Computed values

| Formula | System | Method | Remark | Initial-state Bader charge of Ti (no core hole) [e] | Ti Bader charge (core-hole state, incl. hole charge) [e] | Spread of the Ti 2p3/2 initial-state shifts across like atoms (highest minus lowest) [eV] |
|---|---|---|---|---|---|---|
| bare TiN(100) | surface Ti atom (bonded to 5 N, and to Br of the adsorbate; 0.1 Å below the adsorbate-free surface's top heavy atom; one of 3 alike) beside reacted SiBr4 (split into Br3Si (on Ti) and Br (on Ti)), coverage 0.86 per nm² | r2SCAN on r2SCAN+rVV10 geometries | other products may be lower | 1.86 | 1.48 | 0.26 |